Computed values

With r²SCAN, we obtain for Nd1 P2 Ru2 (I4/mmm, #139) a shear modulus G of 65 GPa and a Young's modulus E of 158 GPa. Calculations on L10 PtZn with r²SCAN yield a shear modulus G of 72 GPa and a Young's modulus E of 193 GPa. With r²SCAN+rVV10, we obtain for ZrO2 (P-3m1) a shear modulus G of 41 GPa and a Young's modulus E of 104 GPa. Experiment gives ZrO2 (phase not stated) a shear modulus of 95 GPa (ceramic, 298 K, dense, CaO-stabilised) and a Young's modulus of 200 GPa. Calculations on Bi4 S1 Se4 Te1 (R-3m, #166) with r²SCAN+rVV10 yield a shear modulus G of 20 GPa and a Young's modulus E of 51 GPa. Calculations on Hf2Ga (P63/mmc) with r²SCAN yield a shear modulus G of 59 GPa and a Young's modulus E of 153 GPa. Calculations on F9 Na1 O3 Rb4 Ti1 W1 (Pm, #6) with r²SCAN yield a shear modulus G of 16 GPa and a Young's modulus E of 42 GPa. With r²SCAN, we obtain for B4 Si1 Zr3 (P-6m2, #187) a shear modulus G of 158 GPa and a Young's modulus E of 374 GPa. Calculations on Y12O12(CN2)4TeSe (P-3m1) with r²SCAN yield a shear modulus G of 31 GPa and a Young's modulus E of 86 GPa. Calculations on SrCaSc2Sb2S2 (I4/mmm) with r²SCAN yield a shear modulus G of 38 GPa and a Young's modulus E of 95 GPa. With r²SCAN, we obtain for Ni8Ag5ZnIn16 (P3m1) a shear modulus G of 43 GPa and a Young's modulus E of 112 GPa. Calculations on Al1 Cs1 O4 Te1 (Cmc21, #36) with r²SCAN yield a shear modulus G of 14 GPa and a Young's modulus E of 35 GPa. With r²SCAN, we obtain for Al1 Y9 (Cmmm, #65) a shear modulus G of 29 GPa and a Young's modulus E of 70 GPa. With r²SCAN+rVV10, we obtain for Ac3MgIr (Pnma) a shear modulus G of 13 GPa and a Young's modulus E of 34 GPa. Calculations on alpha-K3NiO2 with r²SCAN yield a shear modulus G of 13 GPa and a Young's modulus E of 34 GPa. With r²SCAN, we obtain for V7Te (F4132) a shear modulus G of 91 GPa and a Young's modulus E of 234 GPa. Calculations on NiSc2TiO6 (R3) with r²SCAN+U yield a shear modulus G of 84 GPa and a Young's modulus E of 220 GPa.